Computed values

rev-vdW-DF2 run on (101)-oriented alpha-cristobalite SiO2 with 4.9 Q3 Si-OH surface sites per nm², band of the O-C stretch of CH3 bonded to O (mixed with the Si-O stretch of O bonded to C and Si; 3 modes per cell) at the reacting site after the step O-H* + Si(nPr)(OMe)3 → O-Si(OMe)3* + C3H8, cell covering 1.6 square nanometres (remark: such values missed their lab check in r2SCAN+rVV10; the product may have lower forms) finished: intensity-weighted ⟨ν̃_harm⟩ = 1063 cm-1